Calculated properties

caesium hexafluoromanganate(IV) (Cs$_{2}$MnF$_{6}$) (space group P$\bar{3}$m1, no. 164) by vdW-DF-cx -> largest spin moment on one atom 2.618 μB
C$_{10}$H$_{24}$Cu$_{2}$N$_{4}$O$_{8}$ (space group P$\bar{1}$, no. 2), P = 2 GPa by DFT-LDA (remark: not the ground state) -> largest spin moment on one atom 0.000 μB
Mn2CrSiS6 (space group R3) by HISS -> largest spin moment on one atom 4.410 μB
CsTlVF$_{2}$Br$_{4}$ (space group I$\bar{4}$m2, no. 119) by DFT (PBEsol) -> largest spin moment on one atom 0.943 μB
Cu$_{2}$CoCrO$_{4}$ (space group P$\bar{3}$m1, no. 164), all spins aligned parallel by AK13 -> largest spin moment on one atom 2.946 μB
Cr$_{3}$As$_{2}$O$_{8}$ (space group P$\bar{1}$, no. 2) by HSE06 hybrid DFT (remark: not the ground state; doubtful: two programs disagree under PBEsol) -> largest spin moment on one atom 3.298 μB
OsSe$_{2}$Br$_{12}$ (space group C2/m, no. 12) by r2SCAN+rVV10 -> largest spin moment on one atom 1.337 μB
C$_{20}$H$_{14}$MnO$_{10}$ (space group P$\bar{1}$, no. 2) by r2SCAN+rVV10 -> largest spin moment on one atom 4.338 μB
K$_{3}$OsS$_{4}$ (space group I4/mmm, no. 139) by HSE06 hybrid DFT -> largest spin moment on one atom 0.853 μB
MnTiCl$_{6}$ (space group R$\bar{3}$, no. 148) by TASK -> largest spin moment on one atom 4.534 μB
RbErS$_{2}$ (space group R$\bar{3}$m, no. 166), P = 2 GPa by B3LYP -> largest spin moment on one atom 2.888 μB
GdMoO$_{4}$ (space group I4$_{1}$/amd, no. 141) by HSE06 hybrid DFT -> largest spin moment on one atom 6.878 μB